Simulation summary

bare β-Si3N4(0001), surface Si atom (bonded to 3 N, and to Cl of the adsorbate; 0.2 Å below the adsorbate-free surface's top heavy atom; one of 2 alike) beside reacted Si2Cl6 (split into Cl4Si2 (on N and Si) and 2 × Cl (on Si)), coverage 0.67 per nm²; r²SCAN ΔSCF on r²SCAN+rVV10 geometries (remark: its lab check passed, but had no case like this; the surface is metastable, as it has a lower form; other products may be lower); core-level Si 2p3/2 binding energy (from the vacuum level of the adsorbate-free surface, calibrated to one measured line) 107.68 eV; core-level Si 2p3/2 binding-energy shift (relative to the substrate's own line) 0.87 eV; initial-state part of the Si 2p3/2 shift (relative to the substrate's own line) 0.87 eV; final-state (screening) part of the Si 2p3/2 shift (relative to the substrate's own line) 0.00 eV